Computed values

MACE-MPA-0 (machine-learned potential) gives monoclinic RuFe (#8) a polycrystalline shear modulus in the Voigt-Reuss-Hill approximation of 95.72 GPa, a Young's modulus (Voigt–Reuss–Hill average) of 244.2 GPa, a ν_VRH of 0.276, a longitudinal acoustic velocity (polycrystalline average) of 5.493 km s⁻¹, an aggregate shear-wave velocity VS of 3.057 km s⁻¹ and a θD from elastic constants of 434.2 K.